Q: What does r2SCAN on HSE06 geometries give for interstitial N adjacent to Hf incorporated on the Al sublattice in AlN (aluminum nitride) (charge +1, spin 1/2, about C1 symmetry, nucleus: Al with 4 N at 1.80 to 1.86 Å, 1.8 Å from the atom with the most spin) (remark: the isotropic part lacks core polarization)?
A: The isotropic ²⁷Al hyperfine coupling a is -7.57 MHz and the axial ²⁷Al hyperfine coupling b (A∥ = a + 2b) is 1.83 MHz.